Computed values

Within r²SCAN-D4//ωB97X-D3(BJ), the gas-phase dissociation RuMe(CO) → Ru(CO) + CH3 (remark: not checked against measurements) is found to have a bond dissociation energy at 0 K of 2.26 eV.